Computed values

| Crystal | Space group | System | Theory | Result |
|---|---|---|---|---|
| TaNb2 | I4/mmm | (001) surface, 14.8 Å film | rev-vdW-DF2 | vacuum work function 3.84 eV |
| KScSeTe | R3m | (11-20) surface, 6.1 Å film | HLE17 | conduction band minimum below the vacuum level 4.10 eV |
| Ta-Ru-Co compound Ta₂RuCo₅ | Cmmm, #65 | point defect Ag_Ru, substituted fraction x = 1/4 | DFT-PBEsol | substitutional energy 1.22 eV |
| Ir-Co-Ni-Al compound IrCo₂Ni₂Al₅ | P4mm, #99 | (110) surface plane, 6.1 Å thick layer | DFT-r2SCAN | total magnetic moment per atom 0.15 Bohr magnetons per atom |